First-principles data

[ωB97X-D3(BJ)] gaseous RuF(CO)2, name: dicarbonylfluororuthenium: zero-point energy = 0.513 eV, lowest harmonic wavenumber = 64 cm-1, highest harmonic wavenumber = 2165 cm-1
[ωB97X-D3(BJ)] gaseous PO2Br, name: bromodioxophosphorus: zero-point energy = 0.261 eV
[ωB97X-D3(BJ)] gaseous GaF3(thf)⁺, doublet, in loosely held pieces, cation of: trifluoro(tetrahydrofuran)gallium: zero-point energy = 3.315 eV
[ωB97X-D3(BJ)] gaseous CoCl2(AsH3)⁻, triplet, anion of: (arsine)dichlorocobalt: zero-point energy = 0.700 eV, lowest harmonic wavenumber = 18 cm-1, highest harmonic wavenumber = 2239 cm-1
[ωB97X-D3(BJ)] gaseous BF3(py)⁺, doublet, in loosely held pieces, cation of: trifluoro(pyridine)boron: zero-point energy = 2.747 eV
[ωB97X-D3(BJ)] gaseous TaOCl3⁻, doublet, anion of: trichlorooxotantalum: zero-point energy = 0.161 eV, lowest harmonic wavenumber = 67 cm-1, highest harmonic wavenumber = 982 cm-1
[ωB97X-D3(BJ)] gaseous SnH3Me⁻, doublet, anion of: trihydrido(methyl)tin (remark: the ion is at best metastable): zero-point energy = 1.371 eV, lowest harmonic wavenumber = 94 cm-1, highest harmonic wavenumber = 3130 cm-1
[ωB97X-D3(BJ)] gaseous ReO2(OMe), name: methoxodioxorhenium: zero-point energy = 1.317 eV, lowest harmonic wavenumber = 74 cm-1, highest harmonic wavenumber = 3166 cm-1
[ωB97X-D3(BJ)] gaseous TiMeCl⁺, doublet, cation of: chloro(methyl)titanium: zero-point energy = 0.948 eV, lowest harmonic wavenumber = 51 cm-1, highest harmonic wavenumber = 3144 cm-1
[ωB97X-D3(BJ)] gaseous NbFCl2⁺, doublet, cation of: dichlorofluoroniobium: zero-point energy = 0.132 eV
[ωB97X-D3(BJ)] gaseous Ru(chd), name: (1,3-cyclohexadiene)ruthenium: zero-point energy = 3.409 eV
[ωB97X-D3(BJ)] gaseous SiH3(iBu), name: isobutylsilane: zero-point energy = 4.026 eV